First-principles data

* trigonal CaLa2Si2Te2 [#164]: DFT (r2SCAN) V/N 28.3 Å3/atom
* rock-salt TlCl [#225]: optB86b-vdW density 6.09 g/cc, energy relative to the most stable decomposition products 13 meV per atom; vs experimental value: density = 6.37 g/cm³ (NaCl structure)